First-principles data

When an ordered alloy with Ti substituting for 1 of 16 Ge atoms in Ge (Fd-3m) (Ge15Ti (F-43m), uncharged cell, pure shear stress on (111) along [11-2], other stresses zero) is calculated with DFT (PBEsol) (remark: the structure may change to another form before the highest stress), the true shear stress (at 31.5% shear strain) is 3.34 GPa and the true shear stress (at 35% shear strain) is 0.98 GPa.
We ran r²SCAN ΔSCF on r²SCAN+rVV10 geometries on a C atom (bonded to 2 H, C and Ru) of intact adsorbed RuCpEt(CO)2 on clean TiN(100) surface (at a coverage of 0.86/nm²) (remark: not checked against measurements) and found that its core-level C 1s binding-energy shift (relative to C bonded to 2 H, C and Ru in gaseous RuCpEt(CO)2, after adding the adsorbate-free surface's work function) is -2.15 eV, its initial-state part of the C 1s shift (relative to C bonded to 2 H, C and Ru in gaseous RuCpEt(CO)2, after adding the adsorbate-free surface's work function) is -0.26 eV and its final-state (screening) part of the C 1s shift (relative to C bonded to 2 H, C and Ru in gaseous RuCpEt(CO)2, after adding the adsorbate-free surface's work function) is -1.89 eV.
We ran r2SCAN meta-GGA on interstitial B in Pd2Si (P-62m) (under 1 bar each of B2H6 and H2, if no compound forms) (remark: not checked against measurements; beyond the dilute limit, so only a formal value) and found that its log10 of the solubility in B atoms per host atom (400 °C) is -1.9 and its log10 of the solubility in B atoms per host atom (800 °C) is 1.0.
We ran HISS on Ge on Ga's site near the interface of Al2O3 on cation-terminated In0.5Ga0.5As(001) (3.6 Å into the In0.5Ga0.5As from interface 1, the upper cation-terminated (001) face of In0.5Ga0.5As against Al2O3) (remark: one site in one model; one charge is only metastable; the same calculation in HSE06 missed its lab check) and found that its transition level above valence band of In0.5Ga0.5As (+1/0) is 1.40 eV.
We ran TASK on r²SCAN geometries on Si-doped α-Ga2O3 (R-3c) with 6.25% of the Ga sites substituted (2.6×10²¹ cm⁻³) (periodic neutral impurities, r2SCAN lattice of the undoped host, spin-orbit coupling neglected) (remark: the same calculation in HSE06 missed its lab check) and found that its optical effective mass along c (undoped host with as many electrons in rigid bands) is 0.567 m_e and its optical effective mass perpendicular to c (undoped host with as many electrons in rigid bands) is 0.526 m_e.
We ran HSE06 hybrid DFT on the Au(Si)–Ga(Si) pair in diamond cubic Si (charge -1, spin 1/2, about Cs symmetry, nucleus: Si with 3 Si at 2.34 to 2.37 Å and 1 Ga at 2.39 Å, 4.49 Å from the atom with the most spin, mean of 2 alike) and found that its net spin on the atom (in its Voronoi cell) is 0.019 electrons, its net s spin on the atom (in its PAW sphere) is 0.002 electrons and its net p spin on the atom (in its PAW sphere) is 0.008 electrons.
When the band of the C-C stretch of CH bonded to two C (mixed with the bend of CH bonded to two C; the 2nd highest in wavenumber of 3 such; one mode per cell) at the reacting site after the step O-H* + SiPh(OMe)3 → O-SiPh(OMe)2* + MeOH on hydroxylated α-Al2O3(0001) slab bearing 15.3 bridging OH per square nanometer of surface (1.4 nm² surface cell) is calculated with DFT (PBEsol) (remark: the product may have lower forms), the mean length of the stretching bonds is 1.402 Å.
When P(i) in cubic GaAs (charge state +1) is calculated with r²SCAN + T-matrix (remark: not checked against measurements; the defect's scattering is probably a little low; a charged defect's resonance can depend on the cell's size), the lowest resonant phonon-scattering frequency (sharp or broad, from the scattering phase shifts) is 1.4 THz.
We ran LAK ΔSCF on r²SCAN geometries on an added C atom (bonded to 3 Pt at 1.98 to 2.06 Å and 2 Hf at 2.38 to 2.66 Å; 1.3 Å outside the electrode's outer plane) at C on O's site (1.3 Å outside the electrode's outer plane) in a stack of monoclinic HfO2(010) between platinum(111) electrodes (remark: atoms' shifts narrowly missed their lab check; one small model of the interface; atoms move off their sites; the oxide's binding energies are probably too high) and found that its core-level C 1s binding energy (from the Fermi level, calibrated to one measured line) is 283.60 eV.
We ran HSE06 on r²SCAN geometries on InGaZnO4 (space group R3m) doped with 3.1×10²¹ cm⁻³ Nb on 25% of the Ga sites (crystalline, Ga and Zn in distinct layers, ordered neutral dopants, lattice constants fixed at pristine r2SCAN values, dopant site symmetry m, SOC neglected) (remark: not checked against measurements; another form is close in energy, and other methods may prefer it; unreliable, as the coarse k-mesh may polarize the carriers falsely) and found that its spin splitting of the valence band edge (minority minus majority) is 0.035 eV and its spin splitting of the conduction band edge (minority minus majority) is 0.169 eV.
When the second intermediate in the aqueous cleavage of the Si-Si bond of Si(SiH3)F2-SiH3 (a cluster model of silicon) by water (6 further explicit waters, in pure water, associative path; at this point: with the bond broken and a new group on the center) is calculated with B3LYP-D4/C-PCM, the Si-Si distance (bond to the leaving group) is 4.248 Å, the Si-O distance (new bond) is 1.617 Å and the angle between the new bond and the bond to the leaving group is 85 degrees.
When an O atom (of a hydroxyl; neighbours Ga at 1.84 Å (which has 4 O), Zn at 2.03 Å (4 O); H at 0.987 Å; 0.99 Å from the defect) at interstitial H (charge +1; as a hydroxyl; nearest metals Zn at 2.3 Å, Zn at 2.4 Å, Zn at 2.4 Å, Ga at 2.6 Å and Zn at 3.1 Å) in amorphous gallium zinc oxide with an atomic Ga:Zn ratio of 1:5 (broadening width 1 eV, energies corrected to reproduce the experimental peak in ZnO) is calculated with LAK with a full core hole on r²SCAN geometries (remark: such values missed their lab check; a learned potential made the glass; includes a lasting rearrangement of the glass), the onset of the O K-edge absorption (where the cross-section reaches 0.25 Mb) is 533.85 eV, the centroid of the O K-edge absorption (over 528 to 548 eV) is 539.77 eV and the peak energy of the O K-edge absorption (the only peak) is 539.6 eV.
We ran binary-encounter-Bethe (BEB) theory on G0W0 levels//ωB97X-D3(BJ) on gaseous Sb(vinyl)Cl2 (name: dichloro(vinyl)antimony) (remark: not checked against measurements) and found that its electron energy at the peak of the ionization cross section is 66 eV.
We ran r2SCAN meta-GGA on diffusion of the pair of substitutional Sb and a vacancy on Si sites along the (103)[010] symmetric tilt grain boundary in C11b MoSi2 (remark: not checked against measurements) and found that its migration barrier (along [010]) is 1.76 eV, its migration barrier (along [-301]) is 2.72 eV, its migration barrier in the easiest direction minus the bulk's is 0.80 eV and its migration barrier in the easiest direction minus the bulk's, plus the segregation energy is -0.57 eV.
When an O atom (bonded to 1 Ga and 2 Zn; 3.52 Å from the defect) at interstitial H (charge +1; as a hydroxyl; nearest metals Ga at 2.4 Å, Zn at 2.6 Å, Ga at 3.2 Å, Zn at 3.4 Å and Zn at 3.6 Å) in amorphous gallium zinc oxide with an atomic Ga:Zn ratio of 1:1 is calculated with r2SCAN meta-GGA (remark: such values missed their lab check; a learned potential made the glass; includes a lasting rearrangement of the glass), the quadrupole coupling C_Q of ¹⁷O is 4.64 MHz and the field-gradient asymmetry η is 0.11.
We ran r2SCAN meta-GGA on a Zn atom (bonded to 4 O; to 5 O without the defect; 2.92 Å from the defect) at interstitial H (charge +1; as a hydroxyl; nearest metals Ga at 2.3 Å, Ga at 2.8 Å, Ga at 2.9 Å, Zn at 2.9 Å and Ga at 3.1 Å) in amorphous gallium zinc oxide with an atomic Ga:Zn ratio of 5:1 (remark: such values missed their lab check; a learned potential made the glass) and found that its quadrupole coupling C_Q of ⁶⁷Zn is 26.7 MHz and its field-gradient asymmetry η is 0.54.
When an added P atom (bonded to 2 Si at 2.20 to 2.21 Å with an angle of 104°; 0.4 Å into the Si from the interface) at a Si dangling bond (backed by two Si and one O) with P in place of the Si (charge -2; 0.4 Å into the Si from the interface) in a stack of HfO2-covered Si(001) is calculated with PBEsol ΔSCF on HSE06 geometries (remark: atoms' shifts narrowly missed their lab check; one small model of the interface; includes a wider rearrangement of the stack), the core-level P 2p3/2 binding energy (from the valence band maximum of Si, calibrated to one measured line) is 127.30 eV.
We ran HSE06 hybrid DFT on W(In) in ZnGaInO4 (P2/m) (Ga and Zn ordered in rows, charge +1, spin 1, on the In site with 6 O at a mean 2.19 Å, about C2h symmetry, nucleus: Ga with 5 O at 1.86 to 2.16 Å, 3.61 Å from the atom with the most spin, mean of 2 alike) (remark: sensitive to the k-mesh) and found that its quadrupole coupling eQVzz/h of ⁶⁹Ga is 16.6 MHz, its field-gradient asymmetry η is 0.05, its net spin on the atom (in its Voronoi cell) is 0.002 electrons, its net s spin on the atom (in its PAW sphere) is 0.002 electrons and its net p spin on the atom (in its PAW sphere) is 0.001 electrons.
We ran harmonic transition-state theory on optB88-vdW//rev-vdW-DF2 on the reaction MoHF5* → MoF5* + H* on Mo(110) (remark: the same calculation in rev-vdW-DF2 missed its lab check on barriers; the saddle is mainly another motion than the bond's breaking) and found that its log10 of the backward rate constant in s⁻¹ (300 °C, per site at unit coverages) is 0.8.
We ran r2SCAN meta-GGA on S(O) in monoclinic Ga2O3 (charge +4, on the O site with 3 Ga at 1.84 to 1.94 Å, atom: S with 2 O at 1.58 to 1.59 Å and 2 Ga at 2.39 to 2.40 Å, part of the defect) (remark: metastable, as the same atoms form a lower defect) and found that its Bader charge of S (ground state) is 1.22 e.
When an In atom (with a share of the trapped electrons; neighbours O at 2.09, 2.09, 2.10 and 2.20 Å; nearest metal In at 2.79 Å; 5.31 Å from the defect) at interstitial H (charge -1; as a hydroxyl; nearest metals Zn at 2.3 Å, Zn at 2.4 Å, In at 2.8 Å, Zn at 3.0 Å and In at 3.0 Å) in amorphous In-Zn oxide (In:Zn = 1:2) is calculated with r2SCAN meta-GGA (remark: a learned potential made the glass; it may ionize in a larger cell; metals trap two of the electrons, and in HSE06 such forms are almost never as stable as charge +1), the gain of s electrons in the atom's sphere (relative to the same atom without the defect) is 0.05.
When acid-promoted Si-C bond cleavage of SiF3-C2H5 by H3O⁺ in aqueous solution, a cluster model for as-deposited and plasma-treated low-k dielectrics (associative pathway, 3 additional explicit waters, etchant concentration 1 mol/L) is calculated with LC-ωPBE-D3(BJ)/SMD//B3LYP-D4 (remark: this method missed its lab check; probably too high, as the hydronium must stay beside the bond), the Gibbs energy of the reactant complex relative to the separated reactants (25 °C) is 37.6 kJ/mol, the Gibbs energy of the intermediate relative to the separated reactants (adduct, 25 °C) is 69.8 kJ/mol, the Gibbs energy of the second transition state relative to the separated reactants (Si-O forms, Si-C breaks and 3 H transfers, 25 °C) is 179.7 kJ/mol and the Gibbs energy of the product complex relative to the separated reactants (25 °C) is -25.7 kJ/mol.
When CO* → C* + O* over Co–Si-terminated CoSi(100) bearing 3.4 CO per nm² (supercell area of 1.17 nm²) is calculated with rev-vdW-DF2 (remark: this method missed its lab check on clean surfaces' barriers; the surface itself rearranges), the reverse activation barrier from the separately adsorbed products is 1.27 eV.
When In on Hf's site next to Si on Hf's site in monoclinic HfO2 (P21/c) (charge 0, spin 1/2, about C1 symmetry, nucleus: O with 1 Si at 1.83 Å and 2 Hf at 2.11 Å, 2.48 Å from the atom with the most spin) is calculated with PBEsol on HSE06 geometries (remark: a lower, rearranged state exists), the isotropic ¹⁷O hyperfine coupling a is -2.58 MHz, the axial ¹⁷O hyperfine coupling b (A∥ = a + 2b) is -4.83 MHz, the quadrupole coupling eQVzz/h of ¹⁷O is -2.55 MHz and the net spin on the atom (in its Voronoi cell) is 0.029 electrons.
We ran r²SCAN+rVV10 + transition-state theory with a kT/h prefactor on a gallium dangling bond back-bonded to three nitrogen atoms near the interface of SiO2 on polar Al0.25Ga0.75N faces (0.6 Å into the Al0.25Ga0.75N from interface 1, the metal face, (0001), of Al0.25Ga0.75N against SiO2, total charge 0, reaction: among the atoms of Ga• + H2O, a step that breaks Ga-O and O-H and forms Al-O, Ga-H, Ga-O and Ga-O) (remark: one path at one site in one model; a more direct path may be much lower; may include a change elsewhere in the stack; the reactants have a lower arrangement; not checked against measurements) and found that its log10 of the zero-point-corrected forward rate per second (at 125 °C) is -4.1 and its log10 of the zero-point-corrected forward rate per second (at 400 °C) is 3.1.
When Au(i) in wurtzite GaN (charge +2, spin 1/2, about Cs symmetry, nucleus: Ga with 4 N at 1.95 to 1.98 Å, 2.75 Å from the atom with the most spin) is calculated with HSE06 hybrid DFT (remark: the isotropic part lacks core polarization), the principal ⁶⁹Ga hyperfine value (smallest in size) is -15.2 MHz, the principal ⁶⁹Ga hyperfine value (middle in size) is -16.9 MHz and the principal ⁶⁹Ga hyperfine value (largest in size) is -17.2 MHz.
When an interstitial Bi solute atom in hydrogen-containing amorphous silicon nitride (SiN:H, 20% H) (averaged over cells with only the lowest-energy site of each counted) is calculated with r2SCAN meta-GGA (remark: not checked against measurements; the glass is a bond-switching model; the guest binds to a flaw of the glass in some cells), the transition level above valence band (+3/+2) is 0.41 eV, the transition level above valence band (+2/+1) is 0.95 eV, the transition level above valence band (+1/0) is 1.53 eV and the transition level above valence band (0/-1) is 2.21 eV.
We ran PBEsol at r²SCAN's lattice on the Cl(C)–Si(C) pair in 4H-SiC (P63mc) (4H polytype, charge +2, Cs symmetry, local vibrational mode: the highest of 2, in a phonon gap) (remark: its lab check passed, but had no case like this) and found that its harmonic wavenumber is 678 cm-1.
We ran ωB97M-V without VV10//ωB97X-D3(BJ) on gaseous SbCl3(NMe3) (name: trichloro(trimethylamine)antimony) (remark: not checked against measurements) and found that its mean static electronic polarizability is 20.2 Å³.
When the reaction Ga-N-H* + BCl3 → Ga-N-BCl2* + HCl (next cycle's ligand exchange; following N-H* + GaMe3 → N-GaMe2* + CH4 and then N-GaMe2* + NH3 → N-GaMe(NH2)* + CH4 and then N-GaMe(NH2)* + NH3 → N-Ga(NH2)2* + CH4; the grafted Ga is bonded to one N and one NH2 of the surface) on β-Si3N4(0001) terminated with 6.0 NH2 and 6.0 NH groups per nm² (cell area 1.50 nm²) is calculated with HSE06-D3(BJ)//r²SCAN+rVV10, the theoretical gap of the thin slab with its surface states (before the step) is 4.24 eV, the highest occupied level of the slab (before the step, relative to vacuum) is -5.10 eV, the lowest unoccupied level of the slab (before the step, relative to vacuum) is -0.86 eV, the theoretical gap of the thin slab with its surface states (at the transition state) is 4.86 eV, the theoretical gap of the thin slab with its surface states (after the step, with any gaseous product gone) is 4.47 eV and the highest occupied level of the slab (after the step, with any gaseous product gone, relative to vacuum) is -5.90 eV.
When an O atom (bonded to 2 In and 2 Ga; 3.70 Å from the defect) at an O vacancy holding one H (charge +1; as H on metal; the missing O was bonded to 2 In and 1 Ga; nearest metals In at 2.0 Å, Ga at 2.0 Å, In at 2.1 Å, Ga at 3.2 Å and Zn at 3.6 Å) in amorphous mixed oxide of indium, gallium and zinc in the atomic proportions 2:1:2 is calculated with r2SCAN meta-GGA (remark: not checked against measurements; a learned potential made the glass; includes a lasting rearrangement of the glass; without the cell's charged background, about 0.2 eV higher per unit of positive charge; with the core hole its sign may differ), the initial-state O 1s binding-energy shift (relative to its element's mean in the defect-free film) is -0.15 eV and the initial-state O 1s binding-energy shift (relative to the same atom without the defect) is -0.13 eV.
When *CH3CH2I → *CH2CH2I + *H on Ru(0001) predosed with iodine to 4.9 atoms nm⁻² (supercell area of 1.02 nm²) is calculated with rev-vdW-DF2 (remark: not checked against measurements; an adsorbed state may be short-lived), the reaction energy (each species adsorbed separately) is 0.49 eV.